{"compound": "InGaZnO4 in the amorphous phase", "system": "Ga atom (bonded to 4 O; 2.92 Å from the defect) at an O vacancy holding one H (charge +1; as H on metal; the missing O was bonded to 2 Ga and 1 Zn; nearest metals Ga at 1.9 Å, Zn at 2.4 Å, Ga at 2.9 Å, Ga at 3.0 Å and In at 3.5 Å)", "method": "DFT (r2SCAN)", "remark": "not checked against measurements; a learned potential made the glass; without the cell's charged background, about 0.2 eV higher per unit of positive charge; with the core hole its sign may differ", "Ga 1s binding energy shift in the initial-state approximation, relative to the Ga mean in the pristine film [eV]": 0.06, "initial-state Ga 1s core-level binding energy shift relative to the same atom in the defect-free structure [eV]": 0.28}
{"compound": "the gas-phase ion-pair formation e⁻ + Rh(MeCp)(C2H4)2 → Rh(C2H4)2⁺ + MeCp⁻ + e⁻", "method": "B2GP-PLYP-D3(BJ)//ωB97X-D3(BJ)", "remark": "not checked against measurements; a ground state's spin is unsure", "E_th (thermochemical, 0 K) [eV]": 9.03}
{"compound": "Si(100)-(2×1), with one OH and one H on each dimer, and every OH on the same side of the row", "system": "band of the bend of OH bonded to Si (mixed with the motion of the slab's own bonds; 4 modes per cell), 1.2 nm² cell", "method": "DFT (PBEsol)", "remark": "not checked against measurements; rough, from few k-points", "IR intensity per cell summed over both in-plane directions [km/mol]": 450}
{"compound": "the gas-phase dissociative ionization e⁻ + Cr(PF3) → Cr + PF3⁺ + 2 e⁻", "method": "B2GP-PLYP-D3(BJ)//ωB97X-D3(BJ)", "remark": "not checked against measurements", "E_th (thermochemical, 0 K) [eV]": 11.33}
{"compound": "amorphous WO3 with an OH density of 4.1 nm⁻², as a model of native W oxide", "system": "reaction Ru(tmm)(CO)3 → Ru(tmm)(CO)2* + CO (Ru(tmm)(CO)3 = tricarbonyl(trimethylenemethane)ruthenium) at a full inhibitor layer of butylphosphonic acid (bound by BuPO3H2 + OH* → PC4H10O3* + H2O; 1.4 per nm²), slab cell with a surface area of 1.46 nm²", "method": "HSE06-D3(BJ)//r2SCAN+rVV10", "remark": "not checked against measurements; one patch of a glass that a learned potential made", "reaction energy before product desorption, relative to the separated reactants [eV]": 0.74, "reaction energy from the separated reactants to the separated products [eV]": 0.93}
{"compound": "polar o-phase (Pca21) ZrO2 (011) film with 8 layers of metal ions and vacuum on both sides", "system": "c-axis polarization, 5 H2O added to each side of the slab, in-plane cell area 38 Å²", "method": "r2SCAN+rVV10", "remark": "not checked against measurements; includes the effect of the field from its faces' net charge", "surface excess energy per unit area relative to the parent crystal and gaseous H2O at 0 K, averaged over both sides [J m-2]": -0.648, "E − E_ref (ref.: bulk monoclinic P21/c with isolated H2O at 0 K) [meV per cation]": -156.4}
{"compound": "amorphous In-Zn-O with In:Zn = 1:3", "system": "Zn atom (with a share of the trapped electrons; neighbours O at 1.93, 1.95 and 2.08 Å; nearest metal Zn at 2.44 Å; 1.69 Å from the defect) at an O vacancy holding one H (charge -1; as H on metal; the missing O was bonded to 4 Zn; nearest metals Zn at 1.3 Å, Zn at 1.7 Å, Zn at 1.7 Å, Zn at 2.8 Å and In at 3.3 Å)", "method": "DFT (r2SCAN)", "remark": "a learned potential made the glass; it may ionize in a larger cell; metals trap two of the electrons, and in HSE06 such forms are almost never as stable as charge +1; includes a lasting rearrangement of the glass", "sphere-projected s population difference for the same atom (defective minus defect-free)": 0.08}
{"compound": "Rh", "space_group": "Fm-3m, no. 225", "system": "Ar–vacancy complex, p(Ar) = 1 bar, vacancies in thermal equilibrium, compound formation neglected", "method": "PBEsol on rescaled r2SCAN geometries", "remark": "not checked against measurements", "log10 of the equilibrium concentration of dissolved Ar in atoms per host atom at 100 °C": -104.5, "log10 of the equilibrium concentration of dissolved Ar in atoms per host atom at 400 °C": -60.8, "log10 of the equilibrium concentration of dissolved Ar in atoms per host atom at 800 °C": -40.4}